First-principles data

crystal	case	method	result
SiH2CH3 adsorbed on Si-terminated Mo3Si(110) precovered with 3.0 CO per nm²	1.35 nm² cell	rev-vdW-DF2	shortest silicon-silicon bond from adsorbate to surface 2.45 angstrom; shortest Si-Mo distance (adsorbate Si, surface Mo) 2.51 angstrom; shortest H-Mo distance (adsorbate H, surface Mo) 1.79 angstrom; d_C–H of the adsorbed species 1.10 angstrom; d_C–Si of the adsorbed species 1.87 angstrom; max. Si-H bond length (adsorbate) 1.78 angstrom
adsorbed SiH2CH3 on the Si-terminated (111) surface of C54-phase TiSi2 at a N(CH3)2 precoverage of 3.7 nm⁻²	surface cell area 1.36 nm²	rev-vdW-DF2	shortest silicon-silicon bond from adsorbate to surface 2.32 angstrom; shortest Si-Ti distance (adsorbate Si, surface Ti) 2.83 angstrom; shortest H-Ti distance (adsorbate H, surface Ti) 1.97 angstrom; d_C–H of the adsorbed species 1.10 angstrom; d_C–Si of the adsorbed species 1.90 angstrom; max. Si-H bond length (adsorbate) 1.59 angstrom